DFT results

formula	space group	system	method	remark	result
Tl$_2$ZnS$_2$	Ibam	-	DFT-r2SCAN	-	density 6.808 g/cm³; mean distance to the nearest neighbour 2.698 Å; lattice constant a 6.697 Å; lattice constant b 12.75 Å; lattice constant c 6.151 Å; mean distance from the Tl site to its 10 nearest neighbours 3.410 Å
TaZr$_2$C	Cmmm	-	DFT-PBEsol	-	density 9.049 g/cm³; mean distance to the nearest neighbour 2.203 Å; lattice constant a 4.381 Å; lattice constant b 9.826 Å; lattice constant c 3.200 Å; mean distance from the Zr site to its 2 nearest neighbours 2.216 Å
InSb4S7	P-3m1	-	r2SCAN+rVV10	-	density 4.778 g/cm³; mean distance to the nearest neighbour 2.704 Å; lattice constant a 3.912 Å; lattice constant c 21.67 Å; mean distance from the S site to its first shell of neighbours 2.776 Å
Ba2Ag2Bi2Se3S3	Pm	-	DFT-r2SCAN	-	density 6.175 g/cm³; mean distance to the nearest neighbour 2.810 Å; lattice constant a 8.702 Å; lattice constant b 4.251 Å; lattice constant c 9.345 Å; β of the conventional cell 105.0 °
TiRuCoAl	Pmmm	-	DFT-PBEsol	-	density 7.615 g/cm³; mean distance to the nearest neighbour 2.553 Å; lattice constant a 3.030 Å; lattice constant b 4.109 Å; lattice constant c 4.113 Å; mean distance from the Ti site to its 8 nearest neighbours 2.554 Å
Mo$_3$S$_2$Te$_4$	P3m1	-	r2SCAN+rVV10	-	density 6.939 g/cm³; mean distance to the nearest neighbour 2.596 Å; lattice constant a 3.411 Å; lattice constant c 20.48 Å; mean distance from the Mo site to its 6 nearest neighbours 2.636 Å
inverse perovskite Ti$_3$AlN	-	under uniaxial strain of +3.6% in the [001] direction	DFT-r2SCAN	-	density 4.373 g/cm³; mean distance to the nearest neighbour 2.216 Å; shortest distance from N to its first shell of neighbours 2.027 Å; longest distance from N to its first shell of neighbours 2.132 Å; mean transverse strain -1.526 %
C$_5$RuSe$_5$	C2/c	-	r2SCAN+rVV10	-	density 3.310 g/cm³; mean distance to the nearest neighbour 1.704 Å; lattice constant a 13.59 Å; lattice constant b 7.810 Å; lattice constant c 11.62 Å; β of the conventional cell 115.2 °
LiYI$_4$	P2$_1$/m	-	r2SCAN+D3(BJ)	-	density 4.420 g/cm³; mean distance to the nearest neighbour 2.874 Å
MgCr$_5$O$_8$	F-43m	-	DFT-PBEsol	-	density 4.705 g/cm³; mean distance to the nearest neighbour 1.987 Å; lattice constant a 8.349 Å; mean distance from the O site to its 4 nearest neighbours 1.989 Å
Ba$_8$Te$_3$SeH$_8$	C2/m	-	DFT-PBEsol	-	density 5.208 g/cm³; mean distance to the nearest neighbour 2.797 Å; lattice constant a 12.12 Å; lattice constant b 12.13 Å; lattice constant c 7.440 Å; β of the conventional cell 113.9 °
LiFePb$_2$O$_6$	I4/m	-	DFT-r2SCAN	-	density 8.637 g/cm³; mean distance to the nearest neighbour 1.956 Å; lattice constant a 5.373 Å; lattice constant c 7.633 Å; mean distance from the Fe site to its 6 nearest neighbours 1.837 Å
TiRhCoPb	F-43m	-	DFT-r2SCAN	not the ground state	density 11.00 g/cm³; mean distance to the nearest neighbour 2.734 Å; lattice constant a 6.314 Å; mean distance from the Pb site to its 8 nearest neighbours 2.734 Å
W$_3$Al	P4/mmm	-	DFT-r2SCAN	-	density 15.38 g/cm³; mean distance to the nearest neighbour 2.724 Å; lattice constant a 3.295 Å; lattice constant c 5.751 Å; mean distance from the W site to its 14 nearest neighbours 2.922 Å
ErLa2O4Cl	P4/mmm	-	DFT-PBEsol	not the ground state	density 6.417 g/cm³; mean distance to the nearest neighbour 2.423 Å; lattice constant a 3.950 Å; mean distance from the Er site to its 8 nearest neighbours 2.387 Å
C$_5$As$_4$	R3c	at 6 GPa	r2SCAN+rVV10	-	density 5.246 g/cm³; mean distance to the nearest neighbour 1.662 Å; shortest distance from As to its first shell of neighbours 1.807 Å; longest distance from As to its first shell of neighbours 1.868 Å; change in volume -42.88 %